Simulation summary

We ran PBEsol0 on Cd2Hg2S3Se in Pmm2 and found that its calculated Eg is 1.29 eV. When the (110) surface of SnSeS in Imma (8.0 Å film) is calculated with LDA, the conduction band minimum below the vacuum level is 5.38 eV. When wurtzite zinc telluride(11-20) surface in P6_3mc (d_slab = 4.2 Å) is calculated with LDA, the surface energy is 0.35 J m⁻². Experimentally, ZnTe (F-43m) has a surface energy of 0.56 J/m² ((110) face, fracture energy, fracture experiments). We ran GGA-PBEsol on BiPbP12 in P-1 and found that its density is 5.056 g/cc, its ⟨dNN⟩ is 2.345 Å, its lattice parameter a is 5.682 Å, its unit-cell edge length b is 7.006 Å, its mean interatomic distance between bismuth and its 6 nearest neighbouring atoms is 2.881 Å and its mean interatomic distance between lead and its 6 nearest neighbouring atoms is 2.888 Å.